DFT results

tetragonal Cs2InBr3F2 (space group P4/mmm, No. 123) by r2SCAN+rVV10 → heat of formation -2.1 eV atom⁻¹
hexagonal RbHf7Nb2N10 (space group P-6m2, No. 187) by r²SCAN → heat of formation -1.6 eV atom⁻¹
triclinic HgIn15O24 (space group P-1, No. 2) by r²SCAN → heat of formation -1.7 eV atom⁻¹
trigonal Th2CH2 (space group P-3m1, No. 164) by GGA-PBEsol → heat of formation -0.6 eV atom⁻¹
tetragonal Ti2Co2SnTe (space group P-4m2, No. 115) by r2SCAN+rVV10 → heat of formation -0.6 eV atom⁻¹
trigonal CsCr6Te8 (space group P-3, No. 147) by r²SCAN → heat of formation -0.5 eV atom⁻¹
trigonal Li32Hf16AsN31 (space group P3m1, No. 156) by r²SCAN → heat of formation -1.3 eV atom⁻¹
tetragonal Ni2Se (space group P4/nmm, No. 129) by revTPSS → heat of formation 0.0 eV atom⁻¹
rhombohedral Tl2SnB6O12 (space group R-3, No. 148) by r²SCAN → heat of formation -2.3 eV atom⁻¹
cubic SnAs2 (space group Pa-3, No. 205) by r2SCAN+rVV10 → heat of formation 0.0 eV atom⁻¹
monoclinic La3Y5Mg4Te4Se12 (space group Pm, No. 6) by HSE → heat of formation -1.8 eV atom⁻¹
HfPt5Be (space group P4/mmm) by r²SCAN → heat of formation -0.9 eV atom⁻¹
tetragonal ordered RhIn0.5Ga0.5 (space group P4/mmm, No. 123) by r²SCAN → heat of formation -0.6 eV atom⁻¹
hexagonal LaYS2F2 (space group P63mc, No. 186) by r2SCAN+rVV10 → heat of formation -3.4 eV atom⁻¹
triclinic MgNiIn4Al4F30 (space group P-1, No. 2) by r2SCAN+rVV10 → heat of formation -3.2 eV atom⁻¹
tetragonal Nb3Co2Au3 (space group P4/mmm, No. 123) by r²SCAN → heat of formation -0.1 eV atom⁻¹
tetragonal YTiSiH (space group P4/nmm, No. 129) by r²SCAN → heat of formation -0.8 eV atom⁻¹
triclinic AgAl27Sn14Te14 (space group P1, No. 1) by HSEsol → heat of formation -0.1 eV atom⁻¹
tetragonal Mn3MoN4 (space group I-42m, No. 121) by r²SCAN → heat of formation -0.6 eV atom⁻¹
Rb5CuPu6Cl36 (space group P3) by r2SCAN+U → heat of formation -1.7 eV atom⁻¹
trigonal InTe2 (space group P-3m1, No. 164) by rev-vdW-DF2 → heat of formation -0.2 eV atom⁻¹
tetragonal Li2Sr2IF5 (space group P4/nmm, No. 129) by r²SCAN → heat of formation -3.4 eV atom⁻¹
tetragonal ZnAl2SnP4 (space group I-4, No. 82) by r2SCAN+rVV10 → heat of formation -0.5 eV atom⁻¹
rhombohedral ordered AcAs0.5P0.5 (space group R-3m, No. 166) by r2SCAN+rVV10 → heat of formation -1.8 eV atom⁻¹